First-principles data

We ran DFT-PBEsol on the band of the antisymmetric deformation of CH3 bonded to Ga and Mo (the higher in wavenumber of 2 such; one mode per cell) at the reacting site after the step GaMe3 → GaMe2* + Me* on Mo(110) (clean) (1.1 nm² cell) (remark: not checked against measurements; the product may have lower forms) and found that its infrared intensity I_⊥ (per cell, field perpendicular to the surface plane) is 2.2 km/mol. We ran DFT-PBEsol on the band of the antisymmetric Ga-C stretch of CH2 bonded to C and Ga (one mode per cell) at the reacting site after the step O-H* + GaEt3 → O-GaEt2* + C2H6 on hydroxylated m-HfO2(-111) (2.3 terminal OH and 2.3 μ-OH per nm²) (1.3 nm² cell) (remark: not checked against measurements; the product may have lower forms; rough, from few k-points) and found that its sum of the two in-plane components of the infrared intensity per cell is 62 km/mol. We ran r²SCAN+rVV10 on the band of the O-C stretch of CH3 bonded to O (mixed with the bend of OH bonded to Si; the highest in wavenumber of 3 such; one mode per cell) at the reacting site before the step O-H* + O-Hf(OMe)3* → (O)2Hf(OMe)2* + MeOH (earlier: Hf(OMe)4 monomer binds at O-H and loses OMe as MeOH) on SiO2 (amorphous, surface OH: 4.1 nm⁻²) (1.5 nm² cell) (remark: not checked against measurements; one small patch, and a learned potential made the glass) and found that its infrared intensity I_⊥ (per cell, field perpendicular to the surface plane) is 30 km/mol. We ran r²SCAN+rVV10 on the band of the O-H stretch of weakly hydrogen-bonded OH bonded to two Ir (one mode per cell) at the reacting site after the step H2O → OH* + H* (H2O dissociates at a bond to H) on Ir(111) (clean) (1.0 nm² cell) (remark: not checked against measurements; the product may have lower forms) and found that its infrared intensity I_⊥ (per cell, field perpendicular to the surface plane) is 6.5 km/mol. We ran DFT-PBEsol on the band of the Si-H stretch of SiH2 bonded to Cl and Ge (the lower in wavenumber of 2 such; one mode per cell) at the reacting site after the step SiH2Cl2(g) → SiH2Cl* + Cl* (at two bonded surface atoms (bare Si and bare Ge)) on otherwise H-saturated Si(110) surface (1.3 nm² cell) (remark: not checked against measurements; the product may have lower forms) and found that its infrared intensity I_⊥ (per cell, field perpendicular to the surface plane) is 7.2 km/mol. We ran DFT-PBEsol on the band of the Zr-Cl stretch of Cl bonded to Zr (one mode per cell) at the reacting site after the step O-ZrCl3* + H2O → O-ZrCl2(OH)* + HCl (earlier: ZrCl4 binds at O-H and loses Cl as HCl) on amorphous InGaZnO4 with 6.9 OH per nm² (1.2 nm² cell) (remark: not checked against measurements; one small patch, and a learned potential made the glass; other bonds also changed, which the equation doesn't show; the product may have lower forms; rough, from few k-points) and found that its sum of the two in-plane components of the infrared intensity per cell is 60 km/mol. When the band of the C-C stretch of CH bonded to two C and Ru (the lower in wavenumber of 2 such; one mode per cell) at the reacting site after the step N-H* + RuCp2 → N-Ru(C5H5)* + CpH on (0001) face of beta-Si3N4 carrying 6.0 NH2 sites and 6.0 NH sites per nm² (1.5 nm² cell) is calculated with DFT-PBEsol (remark: not checked against measurements; the product may have lower forms; rough, from few k-points), the sum of the two in-plane components of the infrared intensity per cell is 6.1 km/mol. We ran DFT-PBEsol on the band of the C-H stretch of CH bonded to two C and two Ru (one mode per cell) at the reacting site after the step RuCp2 → Ru(C5H5)* + C5H5* on Ru(0001) (clean) (1.0 nm² cell) (remark: not checked against measurements; the product may have lower forms) and found that its infrared intensity I_⊥ (per cell, field perpendicular to the surface plane) is 0.0 km/mol. We ran DFT-PBEsol on the band of the antisymmetric deformation of CH3 bonded to Si (6 modes per cell) at the reacting site before the step O-SiMe3* + AlMe3 → O-AlMe2* + SiMe4 (earlier: SiMe3(NMe2) binds at O-H and loses NMe2 as HNMe2) on hydroxylated α-Al2O3(0001) with a bridging OH density of 15.3 nm⁻² (1.4 nm² cell) (remark: not checked against measurements) and found that its infrared intensity I_⊥ (per cell, field perpendicular to the surface plane) is 11 km/mol. When the band of the skeletal bend at Hf bonded to three N and S (mixed with the skeletal bend at N bonded to two C and Hf; torsion of CH3 bonded to N; one mode per cell) at the reacting site after the step S-H* + Hf(NMe2)4 → S-Hf(NMe2)3* + HNMe2 on Ge(100)-(2×1), with one SH and one H on each dimer, and every SH on the same side of the row (1.3 nm² cell) is calculated with r²SCAN+rVV10 (remark: not checked against measurements; the product may have lower forms), the infrared intensity I_⊥ (per cell, field perpendicular to the surface plane) is 17 km/mol. When the band of the antisymmetric Al-O stretch of O bonded to three Al (mixed with the Al-O stretch of O bonded to Al and Mo; the higher in wavenumber of 2 such; one mode per cell) at the reacting site after the step MoO2Cl2 → MoOCl2* + O* on Al(111) (clean) (1.1 nm² cell) is calculated with r²SCAN+rVV10 (remark: not checked against measurements; the product may have lower forms), the infrared intensity I_⊥ (per cell, field perpendicular to the surface plane) is 1.1 km/mol. We ran DFT-PBEsol on the band of the bend of OH bonded to Ga (the higher in wavenumber of 2 such; 2 modes per cell) at the reacting site after the step O-H* + MoO2Cl2 → O-MoO2Cl* + HCl on GaAs(110), with one OH on each top Ga and one H on each top As (1.4 nm² cell) (remark: not checked against measurements; the product may have lower forms) and found that its infrared intensity I_⊥ (per cell, field perpendicular to the surface plane) is 15 km/mol.